Computed values

Q: What does B3LYP-D4/C-PCM with no outer waters give for the water-solvated [Pt(NH₃)₂(OH)₄] complex (octahedral, spin multiplicity 1)?
A: The d(O–H) of the most positively charged hydrogen is 0.970 Å, the zero-point energy correction is 346.3 kJ mol⁻¹ and the co-ordination number of the platinum centre is 6.

Task: estimate the rev-vdW-DF2 result for CH₂NC on Si-precovered (15.3 nm⁻²) Ni-terminated δ-Ni₂Si(100), b<a<c (A = 1.05 nm²) (remark: this method missed its lab check on clean surfaces).
Answer: E_form (ref. CH₄(g), NH₃(g), H₂(g)) 3.16 eV and change in E_ads with respect to the pristine surface (positive = less strongly bound) -0.11 eV